{"formula": "hydrogenated amorphous silicon, with 10% H (modelled as H12Si108)", "case": "reaction Si-Si + HBr → Si-Br + H-Si of one molecule with one Si-Si bond, at one 2.33 Å bond picked for a low transition state, with the attacked Si bonded to 4 Si, and the leaving Si to 4 Si at angles of 89°, 111° and 134° to the bond, with the molecule beside it, before it reacts", "xc": "r2SCAN+rVV10", "remark": "a learned potential made the glass", "Bader charge of the attacked Si [e]": -0.03, "Bader charge of the leaving Si [e]": 0.02, "Bader charge of the molecule's Br [e]": -0.20, "Bader charge of the transferred H [e]": 0.12}
{"formula": "monoclinic ZrO2", "sg": "P21/c", "case": "La on Zr's site next to Nb on Zr's site, charge -1, spin 1/2, about C1 symmetry, nucleus: O with 1 Nb at 1.98 Å, 1 Zr at 2.01 Å and 1 La at 2.27 Å, 1.98 Å from the atom with the most spin", "xc": "HSE06", "principal ¹⁷O hyperfine value (smallest in size) [MHz]": -1.45, "principal ¹⁷O hyperfine value (middle in size) [MHz]": 3.52, "principal ¹⁷O hyperfine value (largest in size) [MHz]": 4.64, "core-polarization part of the isotropic ¹⁷O hyperfine coupling [MHz]": -0.64}
{"formula": "Ti diffusing along the (10-13)[1-210] STGB of hcp Ru", "xc": "PBEsol", "remark": "the same calculation in r2SCAN missed its lab check", "migration barrier of the pair of substitutional Ti and a vacancy on Ru sites (along [1-210]) [eV]": 1.40, "migration barrier of the pair of substitutional Ti and a vacancy on Ru sites (along [30-3-2]) [eV]": 3.10}
{"formula": "In-Ga-O in the amorphous phase (In:Ga at. ratio 1:5)", "case": "Ga atom (bonded to 4 O; 3.27 Å from the defect) at interstitial H (charge -1; as H on metal; nearest metals Ga at 1.6 Å, In at 2.3 Å, Ga at 3.0 Å, In at 3.1 Å and Ga at 3.2 Å)", "xc": "LAK on r2SCAN geometries", "remark": "such values missed their lab check; a learned potential made the glass; usually not the lowest form at this charge; the sign means little, as η is near 1", "quadrupole coupling C_Q of ⁷¹Ga [MHz]": 13.3}
{"formula": "OH-terminated α-cristobalite SiO2(101) with 4.9 single Si-OH groups per nm²", "case": "band of the bend of OH bonded to Ga and Si (one mode per cell) at the reacting site after the step Ga-O-H* + HfCl4 → Ga-O-HfCl3* + HCl (earlier: GaMe3 binds at O-H and loses Me as CH4, then H2O replaces the grafted group's Me with OH, releasing CH4 (twice)), slab model with a cell area of 1.6 nm²", "xc": "r2SCAN+rVV10", "remark": "not checked against measurements; the product may have lower forms", "infrared intensity (per cell, field normal to the surface) [km/mol]": 21}
{"formula": "bulk ZnSe (F-43m) in which As substitutes for 6.25% of the Se (N_As = 1.4×10²¹ cm⁻³)", "case": "periodic neutral impurities, r2SCAN lattice of the undoped host, spin-orbit coupling neglected", "xc": "HSE06 on r2SCAN geometries", "remark": "this method missed its lab check; the mass is rough, as the band is strongly mixed", "optical effective mass of the holes [m_e]": 0.665, "unscreened plasma energy [eV]": 1.69}
{"formula": "monoclinic HfO2", "case": "Ba-N pair (Ba_Hf–N_O), most stable configuration of each charge state", "xc": "DD-r2SCAN", "remark": "not checked against measurements", "relaxation volume (charge +3, Fermi level at the valence band top) [Å³]": 16.3, "relaxation volume (charge +3, Fermi level at the conduction band bottom) [Å³]": 20.1, "slope of the formation energy with tensile biaxial strain in the (001) plane (charge +3, Fermi level at the valence band top) [meV/%]": -321, "slope of the formation energy with tensile strain under uniaxial stress along [100] (charge +3, Fermi level at the valence band top) [meV/%]": -29}
{"formula": "adsorbed AlH(CH3)2 → adsorbed Al(CH3)2 + adsorbed H on Al/Ni-terminated NiAl(110) bearing 1.2 iPr-amd ligands per nm²", "case": "1.64 nm² cell, iPr-amd: N,N'-diisopropylacetamidinate", "xc": "harmonic transition-state theory on rev-vdW-DF2", "remark": "this method missed its lab check on clean surfaces' barriers", "log10 of the forward rate constant in s⁻¹ (200 °C)": 12.6, "log10 of the forward rate constant in s⁻¹ (300 °C)": 12.7, "log10 of the forward rate constant in s⁻¹ (400 °C)": 12.8, "log10 of the backward rate constant in s⁻¹ (300 °C, per site at unit coverages)": 11.0, "log10 of the reaction probability per collision from the gas (300 °C, if the layer doesn't block it)": 0.0}